First-principles data

formula	symmetry	case	functional	result
Hf₅TaC₂	P3m1, no. 156	-	PET-MAD-S 1.6 (machine-learned potential)	shear modulus (Hill average) 73.81 GPa; Young's modulus (Hill average) 185.7 GPa; elastic constant C11 256.2 GPa; elastic constant C12 78.15 GPa; elastic constant C13 51.86 GPa; elastic constant C33 273.8 GPa
Hf2RhAl3	R-3m	neutral Al-on-Rh antisite, 24-atom cell, from the pure elements	DFT (PBEsol)	formation energy 1.35 eV
CaAuZn₂	Cmcm, no. 63	(010) slab, 9.9 Å slab	DFT (r2SCAN)	surface energy 0.76 J/m²
Mg8Au3Sn2	Cmmm	(010) surface, 6.8 Å film	DFT (r2SCAN)	calculated band gap 0.00 eV
MnFe₆Ni₇	P4/mmm, no. 123	-	DFT (PBEsol)	formation energy -0.04 eV per atom
TiSi₂	P3₂12, no. 153	Bi-on-Si substitution (Bi(Si)), 1/18 substitution	r²SCAN+SOC	density of states within about 0.4 eV of the Fermi level 0.369 states/eV per atom
BaGe₂As₂	P4₂mc, no. 105	Te-on-As substitution (Te(As)), 1/16 substitution	DFT (r2SCAN)	lattice constant a 7.898 Å; lattice constant c 8.694 Å; mean distance from the doped site to its 2 nearest neighbours 2.672 Å; change in volume per atom 0.826 %
Sr₂YS₃	P3̄m1, no. 164	neutral vacant S site (Va(S)) (next to 6 Sr), vs. pure elements, 24 atoms/cell	DFT (PBEsol)	formation energy 4.70 eV
Pb₂CdSSe₂	I4mm, no. 107	-	hybrid DFT (HSE06)	calculated band gap 0.44 eV
Zr4CoNi	I422	-	DFT (PBEsol)	density of states within about 0.4 eV of the Fermi level 1.178 states/eV per atom
NbSn₂	I4/mmm, no. 139	-	vdW-DF2	density of states within about 0.2 eV of the Fermi level 0.403 states/eV per atom; mean Fermi velocity 5.637 10⁵ m/s
Fe₂CoSn₃	Cmmm, no. 65	Ga-on-Co substitution (Ga(Co)), 1/6 substitution	PBEsol+DMFT	largest lasting moment of a d shell in the paramagnet 1.743 μB; largest instantaneous moment of a d shell 2.272 μB
HfPdAgAl	F4̄3m, no. 216	(110) slab, 6.8 Å slab	DFT (PBEsol)	work function 4.29 eV
ferroelectric LiTaO₃	R3c, no. 161	Sb-on-Ta substitution (Sb(Ta)), 1/14 substitution	DFT (r2SCAN)	substitution energy 5.55 eV
Ni₂SnAs	Pmmn, no. 59	In-on-Sn substitution (In(Sn)), 1/8 substitution	DFT (r2SCAN)	substitution energy -0.01 eV
ordered Cd₀.₂₅Zn₀.₇₅S₀.₅Te₀.₅	P3m1, no. 156	neutral vacant Zn site (Va(Zn)) (next to 4 Te), calculated in a cell of 32 atoms	HLE16	calculated widest gap near the Fermi level 1.669 eV; calculated gap between filled and empty levels 0.000 eV